DFT results

We ran vdW-DF-cx on a neutral S vacancy (site 3 of 7) in W3VS7Se [Pm] (24-atom cell) and found that its density of states within about 0.4 eV of the Fermi level is 0.289 states/eV per atom, its net spin moment of the cell is 0.003 μB and its largest spin moment on one atom is 0.002 μB. We ran WC on AgAs2K2LiRb2 [P-1, #2] (remark: doubtful) and found that its hole mass (harmonic mean over directions) is 3.540 m_e. We ran DFT-PBEsol on Al3As2Ga2N3 [C2, #5] and found that its shear modulus (Hill average) is 65.95 GPa, its Young's modulus (Hill average) is 167.9 GPa, its highest zone-centre vibration of the computed cell is 629.5 cm⁻¹, its energy of mixing from Ga5N3As2 and Al5N3As2 in the C2 structure is 37.79 meV/atom, its Poisson's ratio (Hill average) is 0.273 and its Vickers hardness (empirical estimate) is 9.959 GPa. We ran DFT-HSE06 on the (100) surface of Hf2TaNbGe2 [Immm] (7.6 Å film) (remark: doubtful: it includes the strain energy of another functional's geometry) and found that its surface energy is 2.56 J/m2.